Calculated properties

Within r2SCAN+rVV10, the (112) facet of RbPb2Sn2 in I4/mmm is found to have a surface energy γ of 0.4 J m-2.
The (110) facet of spinel cadmium indium sulfide was studied in r2SCAN+rVV10 (remark: may be polar), where its surface energy γ equals 0.7 J m-2.
Within r2SCAN, the (110) facet of YMn4Ga4Al4 in I4/mmm is found to have a surface energy γ of 1.6 J m-2.
Within r2SCAN, the (010) facet of Ti3Co5 in Cmmm is found to have a surface energy γ of 2.3 J m-2.
The (310) surface of PtTl2 in I4/mcm was studied in r2SCAN, where its surface energy γ equals 0.4 J m-2.
Within r2SCAN, the (203) surface of Y4Ni3Al16 in P4/mmm (no spin) is found to have a surface energy γ of 1.4 J m-2.
Within PBEsol, the (211) facet of Y2MgGa2 in P4/mbm is found to have a surface energy γ of 1.3 J m-2.
Within r2SCAN+rVV10, the (112) surface of GeSiS4 in I-4 is found to have a surface energy γ of 0.8 J m-2.
Within r2SCAN, the (010) facet of aluminum arsenite in Pnma is found to have a surface energy γ of 0.2 J m-2.
Within r2SCAN, the (11-2) facet of FeCo4Al in C2/m is found to have a surface energy γ of 2.4 J m-2.
Within r2SCAN, the (110) surface of SrNdAlO4 in I4mm is found to have a surface energy γ of 1.4 J m-2.
Within r2SCAN+rVV10, the (111) facet of Cu2SiSe3 in Cc (remark: may be polar) is found to have a surface energy γ of 0.6 J m-2.
The (0001) facet of Ca3InN3 in P63/m was studied in r2SCAN, where its surface energy γ equals 0.6 J m-2.
Within r2SCAN+rVV10, the (10-10) facet of ordered ZnSe0.8S0.2 in P3m1 is found to have a surface energy γ of 0.5 J m-2.
Within r2SCAN, the (121) facet of ordered BeGe0.5Si0.5As2 in I-4 is found to have a surface energy γ of 1.0 J m-2.
The (114) facet of ScPt2 in I41/amd was studied in r2SCAN, where its surface energy γ equals 1.9 J m-2.
Within r2SCAN, the (11-1) facet of RbCO2N3 in Pm is found to have a surface energy γ of 0.1 J m-2.
Within r2SCAN, the (101) surface of Ti8Rh7Al15 in Imm2 is found to have a surface energy γ of 2.1 J m-2.
Within r2SCAN, the (110) surface of BaCeO3 in Pm-3m is found to have a surface energy γ of 0.7 J m-2.
Within r2SCAN, the (001) surface of Tb4RuTe in Pnma is found to have a surface energy γ of 0.8 J m-2.
The (110) surface of K2ZnGeTe4 in I-42m was studied in r2SCAN (remark: may be polar), where its surface energy γ equals 0.6 J m-2.
The (01-12) facet of SrGa2Sb2O7 in R32 was studied in r2SCAN (remark: perhaps lowered by a distortion), where its surface energy γ equals 0.8 J m-2.
The (01-15) surface of Mn2Fe5Al in R-3m was studied in r2SCAN, where its surface energy γ equals 2.1 J m-2.
Within r2SCAN, the (113) facet of SrTi2O5 in Cmcm is found to have a surface energy γ of 0.8 J m-2.